First-principles data

Task: estimate the LDA result for In4P3As (R3m).
Answer: calculated occupied-unoccupied gap 0.000 eV

Q: What does PBE0 give for Cl substituting for O (Cl_O) in tetragonal scheelite BiVO4 (12.5% Cl)?
A: The calculated occupied-unoccupied gap is 3.654 eV and the total spin moment m_s of the cell is 1 Bohr magnetons.

Task: estimate the PBEsol+D3(BJ) result for a neutral As-on-Sb antisite in In2AlAs2Sb (Imm2) (30-atom cell).
Answer: calculated occupied-unoccupied gap 0.000 eV

Task: estimate the PBEsol result for Al2NP (R3m).
Answer: calculated occupied-unoccupied gap 0.000 eV and calculated largest energy gap near the Fermi level 0.288 eV

Q: What does r2SCAN give for Sb substituting for Si (Sb_Si) in Ge3Si (P-6m2) (12.5% Sb)?
A: The calculated occupied-unoccupied gap is 0.000 eV and the calculated largest energy gap near the Fermi level is 0.211 eV.

Q: What does PBE give for a neutral interstitial H atom (H_i) in ScIn3N4 (Pm-3m) (32-atom cell)?
A: The calculated occupied-unoccupied gap is 0.000 eV.

Q: What does PBE0 give for neutral Pb on the Sn site (Pb_Sn) in PbSnSe2 (R-3m) (28-atom cell) (remark: doubtful: the step to a band edge, which was taken from another method's bands, may not hold here)?
A: The calculated occupied-unoccupied gap is 0.126 eV.

Q: What does HSE06 give for N substituting for O (N_O) in B4 MgO (2.78% N)?
A: The calculated occupied-unoccupied gap is 2.614 eV, the total spin moment m_s of the cell is 1 Bohr magnetons and the largest atomic spin magnetic moment is 0.535 Bohr magnetons.

Q: What does rev-vdW-DF2 give for a neutral native Hf interstitial (Hf_i) in Hf3TiSe8 (P2/m) (24-atom cell)?
A: The calculated occupied-unoccupied gap is 0.000 eV.

Task: estimate the GFN1-xTB (tight binding) result for a neutral Ge vacancy (V_Ge) (site 1 of 8) in SiGe (P21) (32-atom cell).
Answer: calculated occupied-unoccupied gap 0.000 eV

Task: estimate the HSE06 result for O substituting for S in Bi3Te2S (P-3m1) (1 in 6) (remark: doubtful: the step to a band edge, which was taken from another method's bands, may not hold here).
Answer: calculated occupied-unoccupied gap 0.169 eV

Q: What does r2SCAN give for CsSbO3 (Pm-3m)?
A: The calculated occupied-unoccupied gap is 0.000 eV.

Task: estimate the rev-vdW-DF2 result for neutral Ge on the Mg site (Ge_Mg) (site 2 of 2) in Mg2GeSiN4 (Pc) (32-atom cell).
Answer: calculated occupied-unoccupied gap 1.671 eV

Q: What does r2SCAN give for Ge5Si5C2 (Pm)?
A: The calculated occupied-unoccupied gap is 0.000 eV.

Q: What does r2SCAN+D3(BJ) give for Pb substituting for In (Pb_In) in InGaSe2 (P-6m2) (25% Pb)?
A: The calculated occupied-unoccupied gap is 0.000 eV.

Q: What does PBE give for N substituting for O (N_O) (site 1 of 2) in SiCO4 (C2221) (6.25% N) (remark: doubtful)?
A: The calculated occupied-unoccupied gap is 1.070 eV.

Q: What does HSE06@PBE give for N substituting for O (N_O) (site 2 of 3) in θ-Al2O3 (C2/m) (5.56% N)?
A: The calculated occupied-unoccupied gap is 3.546 eV, the total spin moment m_s of the cell is 1 Bohr magnetons and the largest atomic spin magnetic moment is 0.281 Bohr magnetons.

Task: estimate the rSCAN result for WMoSi4 (P2).
Answer: calculated occupied-unoccupied gap 0.051 eV

Task: estimate the PBEsol result for a neutral Sb vacancy (V_Sb) in Ga2AlP2Sb (P3m1) (24-atom cell).
Answer: calculated occupied-unoccupied gap 0.000 eV

Q: What does PBEsol give for AlInGaPSb2 (P21)?
A: The calculated occupied-unoccupied gap is 0.174 eV.

Q: What does PBE+D3 give for a neutral As vacancy (V_As) in wurtzite GaAs (P63mc) (36-atom cell)?
A: The calculated occupied-unoccupied gap is 0.000 eV.

Task: estimate the LDA result for Ge2BiSbTe5 (Cm).
Answer: calculated occupied-unoccupied gap 0.000 eV

Q: What does LDA give for As substituting for Se (As_Se) (site 1 of 2) in Cd3Se2Te (P3m1) (1 in 18)?
A: The calculated occupied-unoccupied gap is 0.000 eV.

Q: What does optB88-vdW give for Ga substituting for Sn (Ga_Sn) (site 2 of 2) in Sn2Si3Ge5 (R3m) (16.7% Ga)?
A: The calculated occupied-unoccupied gap is 0.000 eV.

Q: What does r2SCAN give for a neutral Mn vacancy (V_Mn) in cubic BaMnO3 (40-atom cell)?
A: The calculated occupied-unoccupied gap is 0.000 eV.

Task: estimate the r2SCAN result for C substituting for Ge (C_Ge) (next to 4 Ge) in SiGe7 (P-43m) (1 in 56).
Answer: calculated occupied-unoccupied gap 0.000 eV

Q: What does SCAN give for ZrBeSi (Cmcm) (under +0.75% of biaxial strain in the (10-10) plane (on the ordered crystal's own axes))?
A: The calculated occupied-unoccupied gap is 0.000 eV.

Q: What does PBE give for Cd substituting for In (Cd_In) (site 1 of 4) in In2GaN3 (P3m1) (6.25% Cd) (remark: doubtful: the moment doesn't fit the electron count, so bands are partly filled on this k-mesh)?
A: The calculated occupied-unoccupied gap is 0.000 eV.

Task: estimate the PBE result for In substituting for Cd (site 3 of 5) in Cd5Se2Te3 (Cm) (1 in 15).
Answer: calculated occupied-unoccupied gap 0.000 eV

Q: What does RPBE give for a neutral Nb vacancy (V_Nb) (site 1 of 3) in TaNb3N4 (Pmm2) (32-atom cell)?
A: The calculated occupied-unoccupied gap is 0.000 eV.

Q: What does PBEsol give for Au substituting for Zn (Au_Zn) (6-fold site) in tetragonal Zn2TiO4 (1 in 8)?
A: The calculated occupied-unoccupied gap is 0.000 eV.

Q: What does LDA give for a neutral As vacancy (V_As) (next to 1 Al and 3 Ga) in GaAl2As2Sb (P3m1) (24-atom cell)?
A: The calculated occupied-unoccupied gap is 0.000 eV.